First-principles data

Al (space group Fm-3m), cleavage through a sheet of Re on Al sites in the (111) plane, 3.63 Re per nm² or 1 per 4 primitive cells of the plane, neutral cell, cut between atomic planes 2.30 Å apart by RPBE on rescaled r²SCAN geometries (remark: the same calculation in r2SCAN missed its lab check) => change in relaxed work of separation per Re atom (bulk-to-surface segregation energy, negative if embrittling) 0.62 eV, relative change in relaxed work of separation with respect to the pure crystal 23.0 %